Calculated properties

Crystal & Symmetry & Case & Theory & Remark & Energy of substitution [eV] \\
\hline
InKP2S7 & C2 & Ge_P defect, 1 in 6 & SevenNet-l3i5 (machine-learned potential) & - & 0.27 \\
Rh3Ti & Pm-3m & Ge_Ti defect, 1 in 8 & DFT-r2SCAN & - & 1.60 \\
Ga5RuHf & P4/mmm & Ti_Hf defect, 1 in 4 & PET-MAD-S 1.6 (machine-learned potential) & - & 0.23 \\
Pb4SSe3 & Cmmm & Te substituting for Se (site 1 of 2), 1 in 12 & optB88-vdW & doubtful: it includes the strain energy of another functional's geometry & 0.47 \\
Zr4WZn3 & P4/mmm & Al substituting for Zn (next to 1 W, 5 Zn and 8 Zr), 1 in 12 & SevenNet-l3i5 (machine-learned potential) & doubtful: it relaxed to a cell whose proportions differ from the given one's by over 8% & -0.54 \\
SnIn & P-6m2 & Cd_In defect, 1 in 18 & r2SCAN+SOC & doubtful: it includes the strain energy of another functional's geometry & 0.14 \\
Mn2Ge & P63/mmc & Ni substituting for Ge, 1 in 12 & r2SCAN+rVV10 & - & 0.43 \\
SrCu$_2$O$_2$ & I4$_1$/amd & boron atom occupying a copper lattice site, 1 in every 12 substituted & MACE-MPA-0 (machine-learned potential) & - & -0.54 \\
In5Cu & I4/mcm & Au_Cu defect, 1 in 4 & PET-OMat-S (machine-learned potential) & - & -0.69 \\
IrLa2Ca2 & P2/m & Rh_Ir defect, 1 in 6 & DFT-HSE06 & - & -0.04 \\
CaB4O7 & Pmn21 & Sb substituting for Ca, 1 in 4 & PET-OMat-S (machine-learned potential) & - & 6.58 \\
MgAu2Sn & P4/mmm & In substituting for Au, 1 in 16 & DFT-PBEsol & - & 0.82 \\
β-GaS & - & Al_Ga defect, 1 in 16 & PET-OMat-S+D3(BJ) (machine-learned potential) & - & -0.46 \\
ordered AlAs0.5Sb0.5 & I-42d & Pb_Al defect, 1 in 20 & LAK & doubtful: it includes the strain energy of another functional's geometry & 1.69 \\
CaPd4Sn2 & I4/mcm & Cu substituting for Pd, 1 in 16 & DFT-HSE06 & doubtful & 0.84 \\
stannite-type ZnCu2GeTe4 & - & Ir_Cu defect, 1 in 8 & DFT-PBEsol & - & 1.51 \\